DFT results

r2SCAN predicts that an O atom (neighbours In at 2.05 Å (which has 4 O), In at 2.15 Å (5 O), In at 2.27 Å (5 O); 2.35 Å from the defect) at an O vacancy (charge +2; the missing O was bonded to 2 In and 2 Zn; nearest metals Zn at 2.2 Å, In at 2.5 Å, Zn at 2.6 Å, In at 2.6 Å and Zn at 3.3 Å) in amorphous oxide of In and Zn in the atomic ratio 1:2 (remark: not checked against measurements; a learned potential made the glass; without the cell's charged background, about 0.2 eV higher per unit of positive charge; with the core hole its sign may differ) has an O 1s binding energy shift without final-state effects, relative to the O average in the defect-free film of 0.19 eV and an initial-state O 1s core-level binding energy shift relative to the same atom in the defect-free structure of 0.66 eV.
r2SCAN gives an O atom (bonded to 2 In, 1 Ga and 1 Zn; 3.23 Å from the defect) at an O vacancy (charge 0; the missing O was bonded to 2 In and 1 Ga; nearest metals In at 1.3 Å, In at 1.9 Å, Ga at 2.6 Å, Zn at 3.1 Å and In at 3.9 Å) in amorphous In-Ga-Zn oxide (In:Ga:Zn = 4:1:1) (remark: not checked against measurements; a learned potential made the glass; with the core hole its sign may differ) an O 1s binding energy shift without final-state effects, relative to the O average in the defect-free film of 0.23 eV and an initial-state O 1s core-level binding energy shift relative to the same atom in the defect-free structure of 0.03 eV.
r2SCAN gives an O atom (bonded to 2 Ga and 1 Zn; 3.89 Å from the defect) at interstitial H (charge -1; as H on metal; nearest metals Ga at 1.6 Å, Ga at 2.5 Å, Ga at 2.9 Å, Ga at 3.0 Å and Ga at 3.2 Å) in amorphous oxide of Ga and Zn in the atomic ratio 2:1 (remark: not checked against measurements; a learned potential made the glass; usually not the lowest form at this charge; without the cell's charged background, about 0.2 eV higher per unit of positive charge; with the core hole its sign may differ) an O 1s binding energy shift without final-state effects, relative to the O average in the defect-free film of -0.19 eV and an initial-state O 1s core-level binding energy shift relative to the same atom in the defect-free structure of -0.04 eV.
r2SCAN gives an O atom (bonded to 3 In; 2.52 Å from the defect) at an O vacancy with one H 2.1 Å away (charge -1; as H on metal; the missing O was bonded to 3 In; the metals nearest to the vacant site are In at 1.6 Å, In at 1.8 Å, In at 2.1 Å, In at 3.6 Å and In at 3.8 Å) in amorphous In2O3 (remark: not checked against measurements; a learned potential made the glass; it may ionize in a larger cell; metals trap two of the electrons, and in HSE06 such forms are almost never as stable as charge +1; without the cell's charged background, about 0.2 eV higher per unit of positive charge; with the core hole its sign may differ) an O 1s binding energy shift without final-state effects, relative to the O average in the defect-free film of 0.11 eV and an initial-state O 1s core-level binding energy shift relative to the same atom in the defect-free structure of -0.02 eV.
r2SCAN gives an O atom (bonded to 3 In; 3.54 Å from the defect) at an O vacancy (charge +2; the missing O was bonded to 4 In; nearest metals In at 2.3 Å, In at 2.7 Å, In at 2.7 Å, In at 2.8 Å and In at 3.4 Å) in amorphous oxide of In and Zn in the atomic ratio 5:1 (remark: not checked against measurements; a learned potential made the glass; without the cell's charged background, about 0.2 eV higher per unit of positive charge; with the core hole its sign may differ) an O 1s binding energy shift without final-state effects, relative to the O average in the defect-free film of 0.37 eV and an initial-state O 1s core-level binding energy shift relative to the same atom in the defect-free structure of 0.40 eV.
r2SCAN gives an O atom (bonded to 2 In and 1 Ga; 2.61 Å from the defect) at interstitial H (charge +1; as a hydroxyl; nearest metals Ga at 2.4 Å, In at 2.6 Å, In at 2.6 Å, In at 2.7 Å and In at 2.9 Å) in amorphous oxide of In and Ga in the atomic ratio 1:1 (remark: not checked against measurements; a learned potential made the glass; without the cell's charged background, about 0.2 eV higher per unit of positive charge; with the core hole its sign may differ) an O 1s binding energy shift without final-state effects, relative to the O average in the defect-free film of -0.40 eV and an initial-state O 1s core-level binding energy shift relative to the same atom in the defect-free structure of 0.16 eV.
r2SCAN predicts that an O atom (bonded to 1 Ga and 3 Zn; 3.34 Å from the defect) at an O vacancy (charge +2; the missing O was bonded to 1 Ga and 3 Zn; nearest metals Ga at 2.0 Å, Zn at 2.1 Å, Zn at 2.7 Å, Zn at 2.8 Å and Ga at 3.4 Å) in amorphous InGaZnO_x (In/Ga/Zn molar ratio 1/3/6) (remark: not checked against measurements; a learned potential made the glass; without the cell's charged background, about 0.2 eV higher per unit of positive charge; with the core hole its sign may differ) has an O 1s binding energy shift without final-state effects, relative to the O average in the defect-free film of 0.64 eV and an initial-state O 1s core-level binding energy shift relative to the same atom in the defect-free structure of -0.04 eV.
r2SCAN gives an O atom (bonded to 3 In and 1 Zn; 1.74 Å from the defect) at an O vacancy holding two H (charge +2; as one H on metal and a hydroxyl; the missing O was bonded to 2 In and 2 Zn; nearest metals In at 2.1 Å, In at 2.2 Å, Zn at 2.6 Å, Zn at 3.1 Å and Zn at 3.2 Å) in amorphous InGaZnO_x (In/Ga/Zn molar ratio 2/1/3) (remark: not checked against measurements; a learned potential made the glass; without the cell's charged background, about 0.2 eV higher per unit of positive charge; with the core hole its sign may differ) an O 1s binding energy shift without final-state effects, relative to the O average in the defect-free film of -0.03 eV and an initial-state O 1s core-level binding energy shift relative to the same atom in the defect-free structure of 0.14 eV.